Calculated properties

2H-aluminium nitride, (Li_Al–Li_Al) defect complex by PBE0 (remark: Li_Al–Li_Al can rearrange into a lower defect) -> (1-/2-) double acceptor level above the valence band 2.09 eV, (2-/3-) triple acceptor level above the valence band 2.57 eV
FeBaP [No. 129] by r2SCAN+rVV10 -> layer-to-layer distance in the crystal 10.05 Å, min. interlayer contact length 5.04 Å
Ni₀.₂₅Mn₀.₇₅WO₄ [No. 13], random substitutional alloy by r2SCAN+U -> average Ni–O bond length 2.10 Å, average Mn–O bond length 2.16 Å
HfCa₆O₈ [No. 225], (210)-oriented surface, terminated by HfO₂ (out of Ca₂HfO₂) over O, from the bulk band edges by DFT (r2SCAN) -> CBM depth below vacuum 0.75 eV
cubic yttrium sesquioxide, (Ge_Y–Si_Y) defect complex by DFT (r2SCAN) -> metastable (2+/1+) double donor level above the valence band 3.01 eV, metastable (1+/0) donor level above the valence band 2.12 eV, metastable acceptor ionization energy (0/1-) 4.31 eV, metastable (1-/2-) double acceptor level above the valence band 4.04 eV
Cu3Au-type Pt₃Mn, (110)-oriented surface, terminated by a half layer of MnPt over 2 Pt by DFT (r2SCAN) -> surface energy 2.18 J/m2
Ba₂YC₂O₆F₃ [No. 60], Hᵢ by hybrid DFT (HSE06) -> (1+/1-) transition level above the valence band 3.87 eV, (1+/1-) transition level below the conduction band 3.49 eV
Ca₅Ge₃O₁₁ [No. 2], Li_Ca, site 2i at 0.07 0.45 0.75 by hybrid DFT (HSE06) -> (1+/1-) transition level above the valence band 1.01 eV, (1+/1-) transition level below the conduction band 4.18 eV
In₃Rh₂Y₂ [No. 12], (001)-oriented surface, terminated by Y over Rh by DFT (r2SCAN) -> WF 3.21 eV
Rb2Ag4S3 [C2/m], S vacancy, site 4i at 0.03 0 0.77, in the growth that favours it most by r2SCAN with HSE06 band edges (remark: further charges may be stable) -> formation energy with the Fermi level at midgap 1.57 eV
HgCuAgGeTe₄ [No. 82], (001)-oriented surface, terminated by a half layer of Te over HgGe by r2SCAN+rVV10 -> WF 4.83 eV
CrVO4-type indium orthophosphate, C_O, site 8f at 0 0.25 0.06 by r2SCAN with HSE06 band edges -> emission bandwidth at 300 K for electron capture by a center of charge +2 0.93 eV
2H-MoS2 [P63/mmc], C on S's site next to C on S's site by hybrid DFT (HSE06) -> μ_spin(q = 0) 0 μ_B, μ_spin(q = -1) 1 μ_B, μ_spin(q = -2) 0 μ_B
NiTi0.5Mn0.5O3 [R-3], random alloy by hybrid DFT (HSE06) -> calculated VBM–CBM gap 3.11 eV
zincblende SiGe, (P_Si–V_Si) defect complex, an ordered alloy by hybrid DFT (HSE06) (remark: P_Si–v_Si(-3) can rearrange into a lower defect; P_Si–v_Si can rearrange into a lower defect; P_Si(+1) can rearrange into a lower defect) -> binding energy E_b (Fermi energy at the conduction band edge, isolated defects minus complex) 1.08 eV
Mn₂Sr₃O₈ [No. 166], (011̄5)-oriented surface, terminated by O over 2 O, from the bulk band edges by hybrid DFT (HSE06) -> CBM depth below vacuum 3.30 eV
stannous iodide [No. 186] by r2SCAN+rVV10 -> volume 40.7 Å³/atom
Ir₂LaSi [No. 63], (010)-oriented surface, terminated by Ir over La by DFT (r2SCAN) -> WF 3.75 eV
K2GeF6 [P-3m1], O on F's site by r2SCAN with HSE06 band edges -> (1+/0) donor level above the valence band 1.84 eV, donor ionization energy (1+/0) 6.90 eV, acceptor ionization energy (0/1-) 4.80 eV, (0/1-) acceptor level below the conduction band 3.94 eV
AuAsOS [No. 4], N_S, site 2a at 0.22 0.2 0.81, in the growth that favours it most by r2SCAN with HSE06 band edges (remark: further charges may be stable) -> formation energy with the Fermi level at midgap 2.82 eV
Rh2O3(III)-type diindium trioxide, (001)-oriented surface, terminated by O over In and O by DFT (r2SCAN) -> out-of-plane displacement of outer oxygen atoms (positive away from the slab centre) -0.04 Å
stibioclaudetite (SbAsO3) [P21/c], As on Sb's site, in the growth that favours it most by r2SCAN+rVV10 with HSE06 band edges -> formation energy (charge 0, Fermi level at VBM) 0.08 eV
MnPtSb [F-43m], (110) surface, ending in MnPtSb over MnPtSb by DFT (r2SCAN) -> surface energy 1.12 J/m2
BiSnNi [No. 166] by r2SCAN+rVV10 -> monolayer thickness t (top to bottom atomic plane) 6.06 Å, monolayer strain on release from the crystal -0.9 %, layer-to-layer distance in the crystal 8.83 Å, min. interlayer contact length 3.72 Å
Bi₂O₆S [No. 15], Hᵢ by hybrid DFT (HSE06) -> (1+/1-) transition level above the valence band 3.26 eV, (1+/1-) transition level below the conduction band 0.77 eV
Nb2Al0.75In0.25C [P63/mmc], random alloy by DFT (r2SCAN) -> mixing energy per atom (ΔE_mix) 8.3 meV per atom, regular-solution coefficient of the mixing energy 0.178 eV per shared site, density 6.89 g/cc, unit-cell volume increase over the Vegard value 0.1 %
Ge₃O₄ [No. 55], (100)-oriented surface, terminated by GeO over O, from the bulk band edges by DFT (r2SCAN) -> CBM depth below vacuum 3.89 eV
beta-Mo₂NdRbO₈, Sm_Nd, in the growth that favours it most by r2SCAN with HSE06 band edges -> formation energy with the Fermi level at midgap 0.06 eV
SrFeF5 [P21/c], (010) surface, ending in half a plane of F over F, from the bulk band edges by hybrid DFT (HSE06) -> ionization potential (IP) 9.63 eV
magnesium chromate(VI) [No. 63], Al_Mg, in equilibrium with the phases into which the crystal would decompose by r2SCAN with HSE06 band edges (remark: further charges may be stable) -> formation energy with the Fermi level at midgap 0.64 eV
zirconium monosulfide [No. 109], (001)-oriented surface, terminated by S over Zr, from the bulk band edges by hybrid DFT (HSE06) -> CBM depth below vacuum 4.04 eV
Ru₄Zr₃Sb [No. 166], (011̄2)-oriented surface, terminated by ZrSb over 2 Ru by DFT (r2SCAN) -> WF 3.58 eV